Simulation summary

| crystal | symmetry | theory | net spin moment (with spin-orbit coupling) [μB per formula unit] |
|---|---|---|---|
| Co₂O₆ScSn | R3, no. 146 | r2SCAN+U | 3.00 |
| Ba₂Bi₃Sr₃ | P6₃/mcm, no. 193 | r2SCAN+rVV10 | 0.84 |
| Y8AuAs3Te4 | R-3m | r2SCAN+rVV10 | 0.67 |
| La6NiBi2 | P-62m | r2SCAN+rVV10 | 1.11 |
| AuF₁₂Na₆ | P1̄, no. 2 | r²SCAN | 1.00 |
| Rb3ThU2O9 | P3m1 | r2SCAN+U | 0.94 |
| BiSc₅Si₂ | I4/mcm, no. 140 | r²SCAN | 2.11 |
| IrLa₃ | Cmcm, no. 63 | r²SCAN | 0.15 |